Compound & System & Functional & Remark & Result \\
\hline
surface reaction RuCl2(CO)3(a) → RuCl2(CO)2(a) + CO(a) on Al-terminated RuAl(100) with Cl preadsorbed at 3.7 atoms nm⁻² & in-plane cell area 1.07 nm² & r2SCAN+rVV10//rev-vdW-DF2 & the same calculation in rev-vdW-DF2 missed its lab check on clean surfaces' barriers; the search may have missed a lower arrangement of the layer & activation barrier from the adsorbed reactant 0.97 eV; energy of the transition state relative to the gas-phase reactant -3.37 eV; energy of the transition state less that on the clean surface, both relative to the gas 0.54 eV \\
Si dangling bond (backed by three O) with added S near the interface of SiO2 on Si0.75Ge0.25(110) strained to Si & a-SiO$_2$ side of interface 2, d = 4.3 Å & DFT-HSE06 & one site in one model; the site was built around H, so may be tight; a lower structure may be missing; not checked against measurements & binding energy (positive if bound) relative to a free S atom (charge 0 before and after) 3.47 eV; binding energy (positive if bound) relative to a free S atom (charge -1 before and after) 4.82 eV; binding energy (positive if bound) relative to a free S atom (Fermi level at the VBM of Si0.75Ge0.25) 2.90 eV; binding energy (positive if bound) relative to a free S atom (Fermi level at mid-gap of Si0.75Ge0.25) 3.41 eV; binding energy (positive if bound) relative to a free S atom (Fermi level at the CBM of Si0.75Ge0.25) 3.98 eV \\